{"compound": "amorphous multicomponent oxide with In, Ga and Zn cations in a mole ratio of 1:3:2", "system": "In atom (bonded to 6 O at 2.06 to 2.43 Å), defect-free, quenched sample 4", "method": "HSE06 on r²SCAN geometries", "remark": "such values missed their lab check, which had only other elements; a learned potential made the glass", "quadrupole coupling C_Q of ¹¹⁵In [MHz]": -288}
{"compound": "bcc iron", "space_group": "Im-3m", "system": "substitutional In (InFe)", "method": "PBEsol", "remark": "the same calculation in RPBE missed its lab check", "isotropic principal value of the elastic dipole (positive if it expands the crystal) [eV]": 11.6}
{"compound": "gas-phase IrO2F fragmenting into IrOF and atomic oxygen", "method": "r²SCAN-D4//ωB97X-D3(BJ)", "remark": "not checked against measurements", "bond dissociation energy at 0 K [eV]": 4.77}
{"compound": "quartz (silica)", "space_group": "P3_221", "system": "vacancy–F complex (VSi–FO), charge +1, C1 symmetry, local vibrational mode: the 2nd highest of 2 found about its light atoms, mainly a stretch of Si-F, in a phonon gap", "method": "PBEsol at r²SCAN's lattice", "remark": "its lab check passed, but had no case like this; further local modes may be missing", "harmonic wavenumber (72-site cell, one k-point) [cm-1]": 937}
{"compound": "38.2° [111] asymmetric tilt grain boundary (0 1 -1)/(-5 8 -3) in fcc Ir", "method": "r²SCAN", "remark": "not checked against measurements", "grain boundary energy [J/m²]": 1.81}
{"compound": "4H-silicon carbide", "system": "vacancy–As complex (VC–AsSi), on the hexagonal site of C and the hexagonal site of Si, net spin 0 μB at charge +1 and 1 μB at charge 0", "method": "HSE06 + one-dimensional multiphonon theory", "remark": "the carrier changes its orbital on the way; from an extrapolated curve; other routes probably dominate; such values missed their lab check badly, and real capture can be far faster", "direct multiphonon capture cross-section at 300 K (electron capture at charge +1) [cm²]": 1.4e-15, "direct multiphonon capture cross-section at 150 K (electron capture at charge +1) [cm²]": 1.6e-15, "direct multiphonon capture cross-section at 450 K (electron capture at charge +1) [cm²]": 1.5e-15, "direct multiphonon capture coefficient at 300 K (electron capture at charge +1) [cm³/s]": 2.8e-08, "activation energy of the capture cross-section near 300 K (electron capture at charge +1) [eV]": 0.00}
{"compound": "dissociative (e,2e) reaction of gas-phase Si(O)HBr leading to neutral SiOBr and the H⁺ ion", "method": "B2GP-PLYP-D3(BJ)//ωB97X-D3(BJ)", "remark": "not checked against measurements", "thermochemical threshold energy at 0 K [eV]": 16.97}
{"compound": "isolated Mo atom on Cu(100) precovered with 1/4 monolayer of C", "method": "PBEsol", "remark": "not checked against measurements; the adatom is metastable, as it's lower once it enters or rearranges the surface; it may sink or react before it hops; the added element's arrangement is assumed", "hopping diffusion barrier in the easiest direction [eV]": 0.405}
{"compound": "low-density a-InGaZnO4 model with ρ = 4.75 g·cm⁻³", "system": "O atom (bonded to 1 In, 1 Ga and 1 Zn; 2.81 Å from the defect) at interstitial H (charge -1; as H on metal; nearest metals Zn at 1.6 Å, Zn at 1.7 Å, Ga at 3.7 Å, In at 3.8 Å and Zn at 3.9 Å)", "method": "r²SCAN", "remark": "such values missed their lab check; a learned potential made the glass; usually not the lowest form at this charge; includes a lasting rearrangement of the glass", "quadrupole coupling C_Q of ¹⁷O [MHz]": 4.77, "field-gradient asymmetry η": 0.83}
{"compound": "CNH adsorbed on CoSi2(110) exposing both Co and Si atoms", "method": "RPBE//rev-vdW-DF2", "remark": "the same calculation in rev-vdW-DF2 missed its lab check", "formation energy (against CH4(g), NH3(g) and H2(g)) [eV]": 2.40}
{"compound": "Cl_S + V_S (same atomic plane) in a free-standing 2H-MoS2 ML", "method": "HSE06", "remark": "not checked against measurements", "formation energy when neutral (from Cl2 gas and α-S) [eV]": 3.63}
{"compound": "substitutional Cl on the O site in amorphous Ga-Zn-O (Ga:Zn = 2:1)", "system": "at an O site originally bonded to Ga at 1.86 Å, Ga at 1.92 Å, Ga at 2.02 Å", "method": "r²SCAN", "remark": "a learned potential made the glass; not checked against measurements; one site in one model", "transition level below conduction band (+1/-1) [eV]": -0.29}
{"compound": "β-silicon nitride", "space_group": "P6_3/m", "system": "Al at an interstitial site (Al_{i})", "method": "DD-RSH-CAM", "remark": "a lower state may be missing; the guest may have taken a host atom's site; this method missed its lab check on levels", "emission width at 300 K (hole capture at charge 0) [eV]": 0.65}
{"compound": "anatase-type TiO2 containing 1 titanium vacancy and 4 O-site F for every 8 formula units", "system": "lowest arrangement found, stress-free, space group P2, the ideal anatase cell's axes a ≤ b", "method": "r²SCAN+rVV10", "remark": "not checked against measurements; includes local shifts around the defects", "mean polar displacement of Ti along a [Å]": 0.011, "mean polar displacement of Ti along b [Å]": 0.011, "mean polar displacement of Ti along c [Å]": 0.000, "ionic polarization from formal charges [μC/cm²]": 2.9}
{"compound": "regular In-O bond near the interface between a-Al2O3 and the bixbyite-structure In2O3(001) beneath it", "system": "0.3 Å into the amorphous Al2O3 from interface 1, total charge 0, reaction: In-O + H2 → In-H + H-O", "method": "r²SCAN", "remark": "one path at one site in one model; the bonds that change differ from those named; not checked against measurements", "forward barrier [eV]": 0.23}
{"compound": "gas-phase oxidative addition of SiH4 to MoCl4 to form MoH(SiH3)Cl4", "method": "transition-state theory with Eckart tunneling on PW6B95-D3(BJ)//ωB97X-D3(BJ)", "remark": "the same calculation in ωB97M-V missed its lab check on rates; part of the path wasn't followed, so the barrier may be higher; needs a change of spin, so may be far slower; may be far slower at low pressure; a path in another spin may be far faster", "log10 of the rate constant in cm³ molecule⁻¹ s⁻¹ (100 °C, singlet path, high-pressure limit)": -31.4, "log10 of the rate constant in cm³ molecule⁻¹ s⁻¹ (200 °C, singlet path, high-pressure limit)": -27.6, "log10 of the rate constant in cm³ molecule⁻¹ s⁻¹ (300 °C, singlet path, high-pressure limit)": -25.1, "log10 of the rate constant in cm³ molecule⁻¹ s⁻¹ (400 °C, singlet path, high-pressure limit)": -23.3}
{"compound": "Zn-Hf co-doped wurtzite AlN with 16.7% Zn and 16.7% Hf on the cation sites", "system": "(0001) film at +2% biaxial strain, one quasi-random Al32Zn8Hf8N48 cell, single domain", "method": "r²SCAN+rVV10", "remark": "this method missed its lab check", "piezoelectric constant d33,f of a clamped film (along its normal) [pm/V]": 12.43}
{"compound": "the aqueous cleavage of the Si-N bond of Si(OH)3-N(SiH3)2 (a cluster model of silicon nitride) by HF with H3PO4", "system": "3 further explicit waters, etchant at 1 mol/L, its parts already together, associative path", "method": "r²SCAN-D4/SMD//B3LYP-D4", "remark": "this method missed its lab check", "Gibbs energy of the third intermediate relative to the separated reactants (adduct, 25 °C) [kJ/mol]": 28.9, "Gibbs energy of the fourth transition state relative to the separated reactants (H transfer, 25 °C) [kJ/mol]": 34.8, "Gibbs energy of the fourth intermediate relative to the separated reactants (adduct, 25 °C) [kJ/mol]": 4.6, "Gibbs energy of the fifth transition state relative to the separated reactants (Si-N breaks, 25 °C) [kJ/mol]": 5.6, "Gibbs energy of the product complex relative to the separated reactants (25 °C) [kJ/mol]": -38.2}
{"compound": "the reactant complex of the gas-phase abstraction AlH(CH3)2 + H → Al(CH3)2 + H2", "system": "doublet", "method": "ωB97X-D3(BJ)", "entropy at 298 K and 1 bar relative to the separated reactants [J/(mol K)]": -108.5, "Al-H distance (additional bond between the two reactants) [Å]": 1.71, "Al-H Mayer bond order (additional bond between the two reactants)": 0.62, "total Hirshfeld charge on the first reactant's atoms [e]": 0.04, "net spin population on the first reactant's atoms": 0.69}
{"compound": "stepped Si(001)-(2×1) with rebonded SB steps, H-terminated except at the reaction site", "system": "reaction SiHCl3(g) → SiHCl2* + Cl* (dissociative adsorption) at two neighbouring rebonded atoms at a step's foot (bare Si and bare Si), 4.73 nm² cell", "method": "r²SCAN+rVV10", "zero-point correction to the activation barrier (from the adsorbed state) [eV]": -0.03, "zero-point correction to the transition-state energy (relative to the separated reactants) [eV]": -0.03, "zero-point correction to the adsorption energy before reaction [eV]": 0.01, "zero-point correction to the reaction energy (from the separated reactants to the product) [eV]": 0.02}
{"compound": "single Ti atom adsorbed on free-standing pentagonal PdSe2 monolayer", "method": "r²SCAN+rVV10 + SOC", "remark": "an unsure charge correction; such values missed their lab check", "transition level above valence band (-1/-2) [eV]": 2.19, "transition level below conduction band (-1/-2) [eV]": -0.58, "transition level relative to the vacuum level (-1/-2) [eV]": -3.42}
{"compound": "electron attachment to an isolated In(SiH3)2 molecule with dissociation into neutral In(SiH3) and the SiH3⁻ anion", "method": "ωB97M-V//ωB97X-D3(BJ)", "remark": "not checked against measurements", "thermochemical threshold energy at 0 K [eV]": -0.15}
{"compound": "La–Bi pair (neutral atoms, isolated)", "system": "lowest electronic state found, relative to the separate atoms", "method": "scalar-relativistic CCSD(T)", "remark": "not checked against measurements; lacks spin-orbit coupling, which matters here", "interaction energy (2 Å apart) [eV]": 8.661, "interaction energy (2.2 Å apart) [eV]": 2.583, "interaction energy (2.4 Å apart) [eV]": -0.580, "interaction energy (2.6 Å apart) [eV]": -2.000}
{"compound": "gas-phase dissociative ionization e⁻ + ZnCpMe → ZnCp⁺ + CH3 + 2 e⁻", "method": "B2GP-PLYP-D3(BJ)//ωB97X-D3(BJ)", "remark": "not checked against measurements", "thermochemical threshold energy at 0 K [eV]": 10.51}
{"compound": "gas-phase ion-pair formation e⁻ + Mo(vinyl)F5 → MoF5⁻ + C2H3⁺ + e⁻", "method": "B2GP-PLYP-D3(BJ)//ωB97X-D3(BJ)", "remark": "not checked against measurements", "thermochemical threshold energy at 0 K [eV]": 6.81}
{"compound": "zinc-blende InAs", "space_group": "F-43m", "system": "Si on In's site, charge +1, no free-carrier scattering, 1e20 defects/cm³", "method": "r²SCAN + T-matrix and Boltzmann transport", "remark": "this method missed its lab check on dopants that give free carriers; the defect's scattering is probably a little low; the host's gap nearly or wholly closes in this functional", "reduction of the lattice thermal conductivity at 300 K [%]": 29, "added thermal resistivity at 300 K [m K/kW]": 17}
{"compound": "gas-phase dissociative electron attachment e⁻ + SnMe(OH)3 → Sn(OH)3 + CH3⁻", "method": "ωB97M-V//ωB97X-D3(BJ)", "remark": "not checked against measurements", "thermochemical threshold energy at 0 K [eV]": 2.89}
{"compound": "the gas-phase reaction [Y(OtBu)3]2 → 2 Y(OtBu)3", "method": "a collision-limit estimate on ωB97M-V//PBE0-D3(BJ)", "remark": "not checked against measurements", "log10 of an upper bound on the high-pressure rate constant in s⁻¹ (200 °C)": -9.7, "log10 of an upper bound on the high-pressure rate constant in s⁻¹ (300 °C)": -3.8, "log10 of an upper bound on the high-pressure rate constant in s⁻¹ (400 °C)": 0.3}
{"compound": "wurtzite Al0.75Sc0.25N alloyed with Ga at 8.33% of the cation sites", "system": "(0001) film at -3% biaxial strain, one quasi-random Al32Sc12Ga4N48 cell", "method": "r²SCAN+rVV10", "effective coordination number of Al": 4.0, "mean bond length of Al [Å]": 1.878, "effective coordination number of Ga": 4.0, "mean bond length of Ga [Å]": 1.934, "effective coordination number of Sc": 4.0, "mean bond length of Sc [Å]": 2.046}
{"compound": "amorphous multicomponent oxide with In, Ga and Zn cations in a mole ratio of 1:3:6", "system": "Ga atom (bonded to 4 O; 2.92 Å from the defect) at an O vacancy holding one H (charge +1; as H on metal; the missing O was bonded to 1 In, 2 Ga and 1 Zn; nearest metals Ga at 1.8 Å, Zn at 1.9 Å, In at 2.6 Å, Ga at 2.9 Å and Ga at 3.3 Å)", "method": "r²SCAN", "remark": "not checked against measurements; a learned potential made the glass; includes a lasting rearrangement of the glass; without the cell's charged background, about 0.2 eV higher per unit of positive charge; with the core hole its sign may differ", "initial-state Ga 1s binding-energy shift (relative to its element's mean in the defect-free film) [eV]": -0.05, "initial-state Ga 1s binding-energy shift (relative to the same atom without the defect) [eV]": -0.17}
{"compound": "Ni3Si (trinickel silicide)", "space_group": "Pm-3m", "system": "Cl at an interstitial site (Cl_{i})", "method": "r²SCAN", "remark": "not checked against measurements; a host atom left its site as it relaxed", "formation energy relative to that of Cl's most stable site (extreme Ni-rich limit, where a native defect costs no energy) [eV]": 4.29, "formation energy relative to that of Cl's most stable site (extreme Si-rich limit, where a native defect costs no energy) [eV]": 2.99, "formation energy relative to that of Cl's most stable site (chemical potentials midway between their two extremes) [eV]": 3.50}
{"compound": "MoCl4(ads) → MoCl3(ads) + Cl(ads) on Mo(110) at a NH precoverage of 7.1 nm⁻²", "system": "1.12 nm² cell", "method": "optB88-vdW//rev-vdW-DF2", "remark": "the same calculation in rev-vdW-DF2 missed its lab check on clean surfaces' barriers; the layer rearranges into a higher form than its reference, and a lower one may exist; it may split as it lands; the layer has a lower arrangement that the search missed; the barrier may be far too high, as the path may not begin at the reactant's lowest pose; the search may have missed a lower arrangement of the layer", "activation barrier from the adsorbed reactant [eV]": 0.47}